TiNiPt2Al2 (Amm2) by DFT (r2SCAN) → formation energy -0.80 eV/atom
tetragonal scheelite bismuth orthovanadate (I4<sub>1</sub>/a, No. 88) by DFT (LDA) (remark: doubtful: it includes the strain energy of another functional's geometry) → formation energy -2.30 eV/atom
Mg<sub>2</sub>Cd<sub>4</sub>S<sub>4</sub>TeSe (Cm, No. 8) by hybrid DFT (HSE06) → formation energy -0.93 eV/atom
Ca<sub>2</sub>MoSeO<sub>8</sub> (P2/c, No. 13), (2,2) superlattice by DFT (r2SCAN) → formation energy -2.32 eV/atom